With r2SCAN+rVV10, we obtain for monoclinic AsIF3 in Pc, No. 7 a field gradient Vzz (As) of -27.2 ×10²¹ V/m², a field gradient's asymmetry (As) of 0.05, a quadrupole coupling size (As) of 205 MHz, a highest NQR line (As) of 102 MHz, a field gradient Vzz (I) of 94.2 ×10²¹ V/m² and a field gradient's asymmetry (I) of 0.33.

With r2SCAN+rVV10, we obtain for PdSnSe3 in C2/m a bulk over shear modulus of 2.17, a longitudinal sound speed of 2.76 km/s, a transverse sound speed of 1.48 km/s, a mean sound speed of 1.65 km/s, a Debye temperature of 165 K and a minimum lattice thermal conductivity of 0.36 W/(m K).

With DFT-r2SCAN, we obtain for Mn2PtAu6 in C2/m a states at the Fermi level of 0.29 per eV per atom.

With DFT-r2SCAN, we obtain for Nb2V4C3P3 in C2/c a band centre from the Fermi level (filled shells, P 3p) of -4.38 eV.

With DFT-r2SCAN, we obtain for Sc6CAs2 in P21/c an electrons per atom (filled shells, As 4p) of 4.1 and a band centre from the Fermi level (filled shells, As 4p) of -3.74 eV.

With DFT-r2SCAN, we obtain for hexagonal Sc8CuIn3 intermetallic in P63mc, No. 186 a magnetisation of 0.068 T and a spin polarisation at Fermi level of 54 %.

With DFT-r2SCAN, we obtain for tetragonal yttrium rhodium aluminum germanide Y2Rh4AlGe3 in P-4m2, No. 115 a formation energy of -0.96 eV/atom.

With DFT-r2SCAN, we obtain for orthorhombic zirconium gallium aluminum silicide Zr4Ga2Al9Si in Pmmm, No. 47 an interband ε2 (0.5 eV) of 34, an interband ε2 (0.75 eV) of 24, an interband ε2 (1 eV) of 27, an interband ε2 (1.25 eV) of 26, an interband ε2 (1.5 eV) of 26 and an interband ε2 (2 eV) of 32.

With DFT-r2SCAN, we obtain for tetragonal Mg5InGa intermetallic in P4/mmm, No. 123 a width of hyperbolic range of 0.00 eV and a mean interband ε2 from 800 to 2500 nm of 42.

Calculations on rhombohedral lithium bismuth antimonide Li6BiSb in R-3m, No. 166 with DFT-r2SCAN yield a mean Bader charge (Li) of 0.86 e, a mean Bader charge (Bi) of -2.56 e and a mean Bader charge (Sb) of -2.61 e.

With DFT-r2SCAN, we obtain for tetragonal CaIrIn6 intermetallic in P4/mmm, No. 123 a permittivity at 633 nm (ε1) of 3.2 and a permittivity at 633 nm (ε2) of 24.

Calculations on cubic ScTiNi4 intermetallic in F-43m, No. 216 with DFT-r2SCAN yield an interband ε2 (0.5 eV) of 107, an interband ε2 (0.75 eV) of 57, an interband ε2 (1 eV) of 47, an interband ε2 (1.25 eV) of 71, an interband ε2 (1.5 eV) of 54 and an interband ε2 (2 eV) of 19.